Calculated properties

Formula	Space group	Functional	Remark	Result
Pd3PtSe8	R-3m	r2SCAN+rVV10	-	CIELAB lightness L* 77; CIELAB red-green coordinate a* -1; b* 1; CIELAB chroma C* 1
Ti2IrCu	Cmcm	DFT (r2SCAN)	-	unscreened free-electron (Drude) plasma energy 3.26 eV; lowest unscreened intraband plasma energy over electric-field directions 2.81 eV; lowest-energy plasmon 14.57 eV; Q_LSP (−ε′/ε″) at 633 nm 0.16; solar absorptance of an opaque sample 44 %; T_lum (film thickness 10 nm) 31 %
La-Ir-Au compound La8Ir4Au	R-3m	DFT (r2SCAN)	-	unscreened free-electron (Drude) plasma energy 2.47 eV; lowest unscreened intraband plasma energy over electric-field directions 2.12 eV; lowest-energy plasmon 11.22 eV; Q_LSP (−ε′/ε″) at 633 nm 0.30; solar absorptance of an opaque sample 48 %; T_lum (film thickness 10 nm) 45 %
Mg-Ni-Zn compound Mg2Ni2Zn	P4/mbm	DFT (r2SCAN)	-	interband ε_2 at 3 eV 17; interband ε_2 at 5 eV 3.8
V-Fe-Ni compound VFe2Ni	P4/mmm	DFT (r2SCAN)	-	interband ε_2 at 0.5 eV 59; interband ε_2 at 0.75 eV 34; interband ε_2 at 1 eV 26; interband ε_2 at 1.25 eV 26; interband ε_2 at 1.5 eV 35; interband ε_2 at 2 eV 44
lithium copper iron oxide (LiCuFeO4)	Imma	r2SCAN+U	-	number of electrons in occupied 3d states per Cu atom 9.0; occupied Cu 3d band centre relative to the VBM -3.96 eV; number of electrons in occupied 3d states per Fe atom 5.6; occupied Fe 3d band centre relative to the VBM -5.51 eV; number of electrons in occupied 2p states per O atom 5.0; occupied O 2p band centre relative to the VBM -2.83 eV
La8Ag2Sn	C2/m	DFT (r2SCAN)	metallic, and in good metals electrons carry most of the heat	Pugh's ratio B/G 2.53; longitudinal wave speed c_L 2.91 km/s; v_t 1.48 km/s; Debye sound velocity v_D 1.66 km/s; Debye characteristic temperature 155 K; κ_L,min 0.32 W/(m·K)
TlRbSbF5	Cmcm	DFT (r2SCAN)	-	electric field gradient V_zz at Sb -31.2 ×10²¹ V/m²; electric field gradient asymmetry η at the antimony nucleus 0.13; Sb quadrupolar coupling magnitude 410 MHz; highest nuclear quadrupole resonance frequency of antimony 123 MHz